Compound & Space group & System & Theory & Remark & Result \\
\hline
amorphous InZnO_x (In/Zn = 1/3) & - & O atom (bonded to 2 In and 2 Zn; 3.28 Å from the defect) at an O vacancy with one H 2.1 Å away (charge -1; as H on metal; the missing O was bonded to 2 In and 2 Zn; the metals nearest to the vacant site are Zn at 1.7 Å, In at 2.0 Å, Zn at 2.3 Å, In at 2.6 Å and Zn at 2.6 Å) & DFT-r2SCAN & such values missed their lab check; a learned potential made the glass; it may ionize in a larger cell; metals trap two of the electrons, and in HSE06 such forms are almost never as stable as charge +1 & quadrupole coupling C_Q of ¹⁷O 3.01 MHz; field-gradient asymmetry η 0.48 \\
hydroxyl-covered (0001) face of alpha-Al$_{2}$O$_{3}$ with 15.3 bridged OH groups/nm² & - & band of the rock of CH3 bonded to Si (mixed with the bend of OH bonded to two Al; the highest in wavenumber of 3 such; 3 modes per cell) at the reacting site before the step O-SiMe3* + ZnEt2 → O-ZnEt* + SiMe3Et (earlier: SiMe3(NMe2) binds at O-H and loses NMe2 as HNMe2), cell covering 1.4 square nanometres & rev-vdW-DF2 & such values missed their lab check in r2SCAN+rVV10 & harmonic wavenumber (intensity-weighted mean) 812 cm-1 \\
first intermediate in the cleavage of the Ta–O bond of the Ta$_{2}$O$_{5}$ cluster model TaO(OH)$_{2}$-OTaO(OH)$_{2}$ by HF$_{2}$⁻ in water & - & 1 further explicit water, etchant at 1 mol/L, a path on which the metal first binds the new group; at this point: with the bond whole and a new group other than water on the metal & ωB97M-V/SMD//B3LYP-D4 & - & Ta-O Wiberg bond order (bond to the leaving group) 0.98; intrinsic atomic orbital charge on the central Ta 2.08 e; intrinsic atomic orbital charge on the leaving O -0.82 e; Ta-F Wiberg bond order (new bond) 0.62 \\
clean Mo(110) & - & surface Mo atom (bonded to H and 10 Mo, and to Si of the adsorbate; level with the adsorbate-free surface's top heavy atom; one of 2 alike) beside reacted SiH2(NEt2)2 (split into C8H21N2Si (on Mo) and H (on Mo)), coverage 0.65 × 10¹⁴ cm⁻² & RPBE ΔSCF on r2SCAN+rVV10 geometries & its lab check passed, but had no case like this; other products may be lower & core-level Mo 3d5/2 binding energy (from the Fermi level, calibrated to one measured line) 227.58 eV; core-level Mo 3d5/2 binding-energy shift (relative to the substrate's own line) -0.31 eV \\
vacant oxygen site near the boundary between the HfO$_{2}$ overlayer and indium-terminated InP(001) & - & 1.2 Å into the amorphous HfO2 from interface 1, the upper cation-terminated (001) face of InP against HfO2, at a site bonded to 2 Hf + 1 In & DFT-HSE06 & one site in one model; a nearby site is lower; a lower state of another sort isn't counted; a lower structure may be missing; this method missed its lab check; includes rebonding & mass-weighted displacement ΔQ between the charge states (+2/0) 23.8 amu^½ Å \\
clean α-Fe$_{2}$O$_{3}$(01$\bar{1}$2) & - & reaction Fe* + 3 Hhfac(g) → Fe vacancy holding 3 H + Fe(hfac)3(g) at a top Fe atom (originally bonded to 5 O), simulation cell with a 1.35 nm² cross-section parallel to the surface & rev-vdW-DF2//r2SCAN+rVV10 & r2SCAN+rVV10 missed its lab check on which materials etch; another spin state is close in energy & overall reaction energy per atom removed -1.14 eV \\
the reaction CF* → C* + F* on Rh(100) & - & - & rev-vdW-DF2 & not checked against measurements & reaction energy (each species adsorbed separately) -0.42 eV \\
N diffusion along the coincidence interface between Cu (111) and Ti (0001) & - & coincidence lattice with 4:3 surface cells, θ = 30°, ε(Ti) = -0.6%, -0.6% & DFT-r2SCAN & this method missed its lab check; an idealized interface; the defect probably lies lower away from the interface & energy of the interstitial N above the most stable state of N there 0.00 eV \\
amorphous In-Ga oxide (In:Ga = 1:2) & - & O atom (bonded to 1 In and 2 Ga; 3.08 Å from the defect) at interstitial H (charge -1; as H on metal; nearest metals Ga at 1.5 Å, Ga at 2.5 Å, Ga at 3.0 Å, Ga at 3.1 Å and Ga at 3.3 Å) & LAK on r2SCAN geometries & such values missed their lab check; a learned potential made the glass; usually not the lowest form at this charge & quadrupole coupling C_Q of ¹⁷O 5.26 MHz \\
a-InGaZnO (In:Ga:Zn = 1:1:4) & - & random atom, pristine & HSE06 ΔSCF on r2SCAN geometries & not checked against measurements; a learned potential made the glass & core-level In 3d binding-energy shift (relative to its element's mean in the defect-free film, highest of 12 sites) 0.36 eV; scatter (1σ) of the core-level In 3d binding-energy shift (over 12 sites) 0.21 eV; core-level In 3d binding-energy shift (relative to its element's mean in the defect-free film, mean over the 9 sites where it's bonded to 5 O) -0.03 eV; core-level In 3d binding-energy shift (relative to its element's mean in the defect-free film, mean over the 3 sites where it's bonded to 6 O) -0.09 eV; core-level O 1s binding-energy shift (relative to its element's mean in the defect-free film, mean over 48 sites) -0.03 eV; core-level O 1s binding-energy shift (relative to its element's mean in the defect-free film, lowest of 48 sites) -0.67 eV \\
a-InGaZnO (In:Ga:Zn = 2:1:2) & - & O atom (bonded to 2 Ga and 1 Zn; to 1 In, 2 Ga and 1 Zn without the defect; 2.90 Å from the defect) at an O vacancy holding two H (charge 0; as two H on metals; the missing O was bonded to 2 In and 1 Zn; nearest metals Zn at 2.0 Å, In at 2.1 Å, Zn at 2.9 Å, In at 3.1 Å and Zn at 3.4 Å) & HSE06 on r2SCAN geometries & such values missed their lab check; a learned potential made the glass; includes a lasting rearrangement of the glass & quadrupole coupling C_Q of ¹⁷O -3.63 MHz \\
hexagonal BeO & P6$_{3}$mc, No. 186 & WZ, (10$\bar{1}$0)[$\bar{1}$2$\bar{1}$0] shear loading, other σ$_{ij}$ = 0 & DFT-PBEsol & - & true shear stress (at 21% shear strain) 24.6 GPa; true shear stress (at 24.5% shear strain) 26.1 GPa; true shear stress (at 28% shear strain) 26.7 GPa; true shear stress (at 31.5% shear strain) 26.5 GPa; true shear stress (at 35% shear strain) 25.2 GPa \\
lone Ni adatom at a square-microfaceted A step on Ir(111) & - & - & transition-state theory on PBEsol with r2SCAN+rVV10's prefactor & the same calculation in r2SCAN+rVV10 missed its lab check on barriers; functionals disagree on its spin & rate per path of hopping on the terrace (25 °C) 7.3e+08 s⁻¹; rate per path of hopping on the terrace (100 °C) 3.9e+09 s⁻¹; rate per path of hopping on the terrace (250 °C) 2.6e+10 s⁻¹; rate per path of hopping on the terrace (400 °C) 7.4e+10 s⁻¹ \\
amorphous GaZnO_x (Ga/Zn = 1/2) & - & random atom, pristine & HSE06 ΔSCF on r2SCAN geometries & not checked against measurements; a learned potential made the glass & core-level Ga 2p binding-energy shift (relative to its element's mean in the defect-free film, mean over 14 sites) -0.06 eV; core-level Ga 2p binding-energy shift (relative to its element's mean in the defect-free film, lowest of 14 sites) -0.61 eV; core-level Ga 2p binding-energy shift (relative to its element's mean in the defect-free film, highest of 14 sites) 0.48 eV; scatter (1σ) of the core-level Ga 2p binding-energy shift (over 14 sites) 0.32 eV; core-level O 1s binding-energy shift (relative to its element's mean in the defect-free film, mean over 56 sites) 0.01 eV; core-level O 1s binding-energy shift (relative to its element's mean in the defect-free film, lowest of 56 sites) -0.86 eV \\
otherwise H-covered Si(001)-2×1 with a top layer of Ge & - & band of the symmetric Si-H stretch of SiH2 bonded to two Ge (one mode per cell) at the reacting site before the step SiH2* → Si* + H2(g) (bridging the two atoms of one dimer (Ge and Ge)), cell covering 2.4 square nanometres & DFT-PBEsol & not checked against measurements; rough, from few k-points & infrared intensity (per cell, summed over both in-plane directions) 0.0 km/mol \\
pristine anatase TiO$_{2}$(101) & - & Cl atom (bonded to Ti of the surface) of reacted SiH2Cl2 (split into ClH2Si (on O and Ti) and Cl (on Ti)), coverage 0.86 × 10¹⁴ cm⁻² & r2SCAN on r2SCAN+rVV10 geometries & other products may be lower & Bader charge of Cl (ground state) -0.59 e; Bader charge of Cl (with the core hole, counting its charge) 0.06 e; adsorbate's gain of Bader electrons with the core hole (which overstates the charge transfer) 0.30 \\